First-principles data

r2SCAN+rVV10 run on clean tungsten (110) surface, tetrakis(dimethylamido)molybdenum adsorbed on a full inhibitor layer of aniline (bound by aniline → C6H6N* + ½ H2; 2.0 per nm²), less one molecule per cell,, supercell area of 1.48 nm² (remark: not checked against measurements) finished: E_ads of the molecule (negative = bound) = -3.01 eV
optB88-vdW//r2SCAN+rVV10 run on amorphous SiO₂ with 4.1 OH/nm², (tert-butyl)(dimethylamino)dimethylsilane adsorbed, supercell area of 1.45 nm² (remark: not checked against measurements; one patch of a glass that a learned potential made; the slab has a lower form) finished: E_ads of the molecule (negative = bound) = -1.28 eV